Computed values

## silicon (Si), native silicon interstitial (Siᵢ), charge +1, spin 1/2, about C3v symmetry, nucleus: Si with 4 Si at 2.38 to 2.39 Å, 2.79 Å from the atom with the most spin
DD-PBE0 on HSE06 geometries results
remark: this charge is never the stable one; the isotropic part lacks core polarization
isotropic ²⁹Si hyperfine parameter A_iso: -93.1 MHz
²⁹Si anisotropic hyperfine parameter b (with A∥ = a + 2b): 0.24 MHz

## 4H-silicon carbide, fluorine-fluorine pair (Fᵢ–F_{C}), 4H polytype, charge +1, spin 1/2, on the quasi-cubic site of C, about C1 symmetry, nucleus: Si with 1 F at 1.76 Å and 3 C at 1.83 to 1.85 Å, 3.51 Å from the atom with the most spin
r2SCAN on HSE06 geometries results
remark: probably depends on the cell's size; the isotropic part lacks core polarization
isotropic ²⁹Si hyperfine parameter A_iso: -19.5 MHz
²⁹Si anisotropic hyperfine parameter b (with A∥ = a + 2b): -7.65 MHz

## beta-Si3N4 (P63/m), Ti on Si's site, charge -1, spin 1/2, about Cs symmetry, nucleus: Si with 4 N at 1.67 to 1.76 Å, 2.97 Å from the atom with the most spin
DD-PBE0 on HSE06 geometries results
remark: the isotropic part lacks core polarization
isotropic ²⁹Si hyperfine parameter A_iso: -27.3 MHz
²⁹Si anisotropic hyperfine parameter b (with A∥ = a + 2b): -0.99 MHz

## sinoite (disilicon dinitride oxide), hydrogen-vacancy pair (Hᵢ–V_{N}), charge +1, spin 1/2, about C1 symmetry, nucleus: Si with 1 O at 1.60 Å and 2 N at 1.69 to 1.71 Å, with the most spin
r2SCAN on HSE06 geometries results
remark: this charge is never the stable one; the isotropic part lacks core polarization
isotropic ²⁹Si hyperfine parameter A_iso: -359 MHz
²⁹Si anisotropic hyperfine parameter b (with A∥ = a + 2b): -29.9 MHz

## quartz (silica) (No. 154), hydrogen-zirconium pair (Hᵢ–Zr_{Si}), charge 0, spin 1/2, about C1 symmetry, nucleus: Si with 4 O at 1.61 to 1.62 Å, 4.93 Å from the atom with the most spin
r2SCAN on HSE06 geometries results
remark: this charge is never the stable one; the isotropic part lacks core polarization
isotropic ²⁹Si hyperfine parameter A_iso: -21.7 MHz
²⁹Si anisotropic hyperfine parameter b (with A∥ = a + 2b): -0.98 MHz